First-principles data

When CdCa₃O₄ (space group Pm3̄m) is calculated with r²SCAN, the volume is 13.6 Å³/atom.
When ScIn3N4 (space group Cm) is calculated with r²SCAN, the energy of formation is -0.54 eV/atom.
When Ag₂Ba₃ (space group R3̄) is calculated with r²SCAN+rVV10 (remark: the magnetic order is undecided), the net moment is 0.06 μB/atom.
We ran GLLB-SC on spinel zinc gallate and found that its calculated excess of the least direct gap over the band gap in GLLB-SC is 0.11 eV.
We ran r²SCAN on Sn₂CaO₅ (space group Cmcm) and found that its density is 5.20 g/cm³, its energy above competing phases is 96 meV/atom and its cohesive energy is 4.99 eV/atom.
When MgNa₂GeTe₄ (space group I4̄2m) is calculated with GIPAW in r²SCAN-L, on the structure from r²SCAN, the shift of ²⁵Mg is 41.3 ppm.
When AlAg₃ (space group R3) is calculated with r²SCAN, from the Fermi surface, the mean plasma frequency is 3.53 eV.
When the IrRuSc₂ (110) surface (space group Fm3̄m) is calculated with r²SCAN, the surface energy is 2.18 J/m2.
When Cu₂GeTe₂S (space group Imm2) is calculated with r²SCAN+rVV10, the shear modulus is 26 GPa and the Young's modulus is 69 GPa.
When the La₂SrTe₄ (211) surface (space group I4̄2d) is calculated with r²SCAN, the surface energy is 0.51 J/m2.
We ran r²SCAN on SrTe₃O₈ (space group P4₂/m) and found that its density is 6.21 g/cm³ and its cohesive energy is 4.15 eV/atom.
When Sb₂OSe₂ (space group C2/m) is calculated with AMSET without the carriers' screening of phonons (r²SCAN's bands fitted to HSE06's, with spin-orbit coupling), the Seebeck coefficient with 10¹⁹ electrons per cm³ at 600 K by AMSET is -422 μV/K and the rate at which polar phonons scatter electrons in the pure crystal at 600 K is 255.7 per ps.
We ran r²SCAN, on the structure from r²SCANh, of the electrons alone, at long wavelengths on Ag2BeSiTe4 (space group I-42m) and found that its refractive index in r2SCAN is 3.054 and its birefringence in r2SCAN is 0.062.
We ran r²SCAN on the palladium(II) selenide (210) surface (space group P4₂/m) and found that its surface energy is 0.78 J/m2.
We ran r²SCAN on Zn₈Ni₄Mg (space group I4/mmm) and found that its shear modulus is 52 GPa and its Young's modulus is 136 GPa.
We ran r²SCAN+rVV10 on ZrSeS (space group P3m1) and found that its volume is 24.2 Å³/atom.
When Ir₂Mg₅La (space group Immm) is calculated with r²SCAN, the energy of formation is -0.42 eV/atom.
We ran r²SCAN, for the best-conducting or the mean polarisation on Al₃CuNd (space group I4mm) (remark: above a zero of ε1 at 0.95 eV that is too damped to count) and found that its energy of the lowest plasmon for the best-conducting or the mean polarisation is 14.01 eV.
We ran r²SCAN+D4 on Er4Sb3Te (space group Pmmm) and found that its shear modulus is 44 GPa and its Young's modulus is 109 GPa.
When ZnCd₄Te₅ (space group I4̄) (temperature: 300, grain: 20) is calculated with Boltzmann equation in PET-MAD, on a structure that the potential relaxed and DFT didn't, the mean lattice thermal conductivity at 300 K by the Boltzmann equation in a learned potential is 4.52 W/(m K), the lattice thermal conductivity in its best direction at 300 K by the Boltzmann equation in a learned potential is 4.64 W/(m K), the lattice thermal conductivity in its worst direction at 300 K by the Boltzmann equation in a learned potential is 4.27 W/(m K), the ratio of the best direction's lattice thermal conductivity to the worst's at 300 K by the Boltzmann equation in a learned potential is 1.09, the mean lattice thermal conductivity with one isotope of each element at 300 K by the Boltzmann equation in a learned potential is 4.56 W/(m K) and the mean width of the phonons, as a share of their frequency, at 300 K by the Boltzmann equation in a learned potential is 2.03 %.
We ran r²SCAN on ScHf2Al3C5 (space group P63/mmc) (no spin) and found that its density is 6.84 g/cm³, its cohesive energy is 6.60 eV/atom and its states at Fermi level is 0.096 per eV per atom.
We ran r²SCAN on NiSc₂Ge (space group P2₁/m) and found that its net moment is 0.00 μB/atom.
We ran HSE06 on SnPN₃ (space group P2₁) and found that its lattice thermal conductivity along a at 300 K by the Boltzmann equation in HSE06 is 11.79 W/(m K), its lattice thermal conductivity along b at 300 K by the Boltzmann equation in HSE06 is 16.00 W/(m K), its lattice thermal conductivity along c at 300 K by the Boltzmann equation in HSE06 is 12.25 W/(m K), its free path beyond which half of the heat is carried at 300 K by the Boltzmann equation in HSE06 is 195.1 nm, its mean lattice thermal conductivity with one isotope of each element at 300 K by the Boltzmann equation in HSE06 is 14.02 W/(m K) and its share of the heat-carrying phonons' scattering that is by four-phonon collisions at 300 K by the Boltzmann equation in HSE06 is 7.2 %.
When SrMgVP₂O₈ (space group P1̄) is calculated with r²SCAN+U, the net moment is 0.00 μB/atom.
We ran r²SCAN+rVV10, for the best-conducting or the mean polarisation on Au₂Ca₅ (space group C2/c) and found that its energy of the lowest plasmon for the best-conducting or the mean polarisation is 3.87 eV.
When AlScMgO₄ (space group R3m) is calculated with r²SCAN, the lattice thermal conductivity in its best direction at 300 K by the Boltzmann equation in r2SCAN is 26.08 W/(m K).
We ran r²SCAN on Ho₃N₂ (space group R3̄m) (without spin polarization) and found that its density is 9.70 g/cm³ and its states at Fermi level is 0.507 per eV per atom.
When ottemannite tin sesquisulfide is calculated with a calculation of effective masses (r²SCAN on HSE06+D3's structure, without spin-orbit coupling), the mean hole mass is 0.81 mₑ, the hole mass in the lightest direction is 0.56 mₑ, the hole mass in the heaviest direction is 2.18 mₑ, the density-of-states mass of the holes is 1.33 mₑ, the holes' distance to the next band at their edge is 0.27 eV and the holes' least distance to the next band, among the states near their edge is 0.00 eV.
We ran r²SCAN+rVV10 on InSiS₃ (space group P3̄1m) and found that its lattice thermal conductivity along a at 300 K by the Boltzmann equation in r2SCAN is 6.88 W/(m K), its lattice thermal conductivity along b at 300 K by the Boltzmann equation in r2SCAN is 6.88 W/(m K), its lattice thermal conductivity along c at 300 K by the Boltzmann equation in r2SCAN is 2.13 W/(m K), its free path beyond which half of the heat is carried at 300 K by the Boltzmann equation in r2SCAN is 93.2 nm, its mean lattice thermal conductivity with one isotope of each element at 300 K by the Boltzmann equation in r2SCAN is 5.33 W/(m K) and its share of the heat-carrying phonons' scattering that is by four-phonon collisions at 300 K by the Boltzmann equation in r2SCAN is 6.0 %.
We ran HSE06 on Sr3As4 (space group Fdd2) and found that its energy of formation is -1.06 eV/atom.
We ran r²SCAN with the gap of HSE06, with independent particles on GaIn₃O₆ (space group R3̄) and found that its film's extinction coefficient k at 365 nm is 0.01 and its film's refractive index n at 365 nm is 2.18.
When 3R-copper scandium oxide is calculated with HSE06, without spin-orbit coupling, the calculated band gap in the photodiode is 3.63 eV.